Calculated properties

K3SbS3 (P213), at 300 K by r2SCAN+rVV10 → cubic-to-harmonic force ratio in percent at classical thermal displacements 24, percent 4-phonon contribution to τ⁻¹ of heat-carrying phonons 11, tunnelling contribution as a percentage of thermal conductivity 30
BaV10O15 (Cmce) by r2SCAN+U → rms vibrational amplitude of O in the a direction at 298 K 0.068 Å, root-mean-square displacement of oxygen atoms along b at 298 K 0.068 Å, √⟨u_c²⟩ of O at 298 K 0.069 Å